Computed values

We ran r²SCAN+rVV10 on the reaction O-H* + SiH3(NiPr2) → O-SiH2(NiPr2)* + H2 (first ligand exchange) on amorphous SiO2 with 4.1 OH per nm² (1.45 nm² cell) (remark: one patch of a glass that a learned potential made) and found that its energy of the slab's highest occupied state with respect to vacuum prior to reaction is -8.14 eV, its slab ε_LUMO referenced to the vacuum level (before reaction) is -1.94 eV and its out-of-plane dipole moment change per cell from the starting surface to the transition state (outward positive) is 0.26 e Å.